DFT results

formula; symmetry; case; method; remark; formation energy [eV per atom]; measured
intermetallic HfZr2Zn; Fm-3m; -; PET-OMat-S (machine-learned potential); -; 0.04; -
SnSiGe2; P3m1; -; DFT (PBE); -; 0.10; -
LiBaGaP2 (lithium barium gallium phosphide); I-4m2; -; DFT (PBEsol); -; -0.83; -
SnGe3Se2Te2; C2/m; -; MACE-MPA-0 (machine-learned potential); -; -0.20; -
PbSnCl4; C2/m; -; rev-vdW-DF2; -; -1.21; -
TaNbSe5 (tantalum niobium selenide); Pm; -; DFT (r2SCAN); doubtful: it includes the strain energy of another functional's geometry; -0.50; -
HfZr3Si4 (hafnium zirconium silicide); Pm; -; DFT-LDA; -; -1.01; -
Ge2Au2Te5; P-3m1; -; PET-OMat-S (machine-learned potential); doubtful: it includes the strain energy of another functional's geometry; -0.07; -
RuNi3Si2 (ruthenium nickel silicide); P-3m1; -; DFT (PBEsol); doubtful: it includes the strain energy of another functional's geometry; -0.53; -
Pb3ZrSn2O9 (lead zirconium tin oxide); P4/mmm; -; DFT (PBE); doubtful: it includes the strain energy of another functional's geometry; -1.62; -
Cu3Al; Pmmn; -; DFT (r2SCAN); -; -0.20; Cu3Al (phase not stated): formation enthalpy -16.8 kcal/mol (298 K)
Li2Au; I4/mcm; -; DFT (r2SCAN); -; -0.44; -
CuFeSe2 (copper iron selenide); R-3m; relaxed from R-3m; PW91; doubtful: it includes the strain energy of another functional's geometry; -0.04; -
LiCaAlF6; P-31c; -; WC; doubtful: it includes the strain energy of another functional's geometry; -3.57; -
BaSnTi2O6; P4/mmm; -; DFT-LDA; doubtful: it includes the strain energy of another functional's geometry; -2.99; -
intermetallic Ta3Nb4Ru7; P4mm; -; DFT (PBE); -; -0.26; -